Calculated properties

Compound	System	Method	Remark	Result
gas-phase CH3CH2I activation by Ir(CH2CHCH2)(CO)3 through oxidative addition to yield Ir(CH2CHCH2)(C2H5)I(CO)3	-	PBE0-D3(BJ)//ωB97X-D3(BJ)	the same calculation in ωB97M-V missed its lab check on activation energies; backside and radical paths weren't searched	activation enthalpy ΔH‡ at 298 K for the singlet pathway from isolated reactants 161.5 kJ mol⁻¹
gas-phase oxidative addition Rh(C2H4)2(acac) + CH4 -> RhH(C2H4)2(acac)(CH3) (acac = acetylacetonate)	acac: acetylacetonate	PW6B95-D3(BJ)//ωB97X-D3(BJ)	the same calculation in ωB97M-V missed its lab check on activation energies	activation enthalpy ΔH‡ at 298 K for the singlet pathway from isolated reactants 168.5 kJ mol⁻¹
gas-phase oxidative addition Mo(EtCp)2 + HCl → MoH(EtCp)2Cl	-	PW6B95-D3(BJ)//ωB97X-D3(BJ)	the same calculation in ωB97M-V missed its lab check on activation energies	enthalpy of activation at 298 K (triplet pathway, from separated reactants) -5.7 kJ mol⁻¹
abstraction reaction ZrF4 + SiCl3 → ZrF3 + SiCl3F in the gas phase	-	ωB97M-V//ωB97X-D3(BJ)	this method missed its lab check on activation energies	Δ‡H at 298 K (doublet PES, referenced to separated reactants) 13.7 kJ mol⁻¹
the gas-phase oxidative addition Pt(PF3)3 + CH3CH2I → Pt(C2H5)I(PF3)3	-	r2SCAN-D4//ωB97X-D3(BJ)	the same calculation in ωB97M-V missed its lab check on activation energies; backside and radical paths weren't searched	activation enthalpy ΔH‡ at 298 K for the singlet pathway from isolated reactants 85.9 kJ mol⁻¹
gas-phase ligand exchange via proton transfer MoBr4 + (CH3)2NNH2 → Mo(CH3N(CH3)NH)Br3 + HBr	-	PBE0-D3(BJ)//ωB97X-D3(BJ)	the same calculation in ωB97M-V missed its lab check on activation energies; the saddle lies below the separated products	enthalpy of activation at 298 K (triplet pathway, from separated reactants) -18.7 kJ mol⁻¹
gas-phase reaction CH3CH2NH2 → C2H4 + NH3	-	CCSD(T)//PBE0-D3(BJ)	the same calculation in ωB97M-V missed its lab check on main-group barriers	transition-state enthalpy relative to reactants at 298 K, one step 283.6 kJ mol⁻¹
abstraction reaction Nb(CH3O)5 + CH3 → Nb(CH3O)4(HCHO) + CH4 in the gas phase	-	ωB97M-V//ωB97X-D3(BJ)	this method missed its lab check on activation energies	Δ‡H at 298 K (doublet PES, referenced to separated reactants) 38.4 kJ mol⁻¹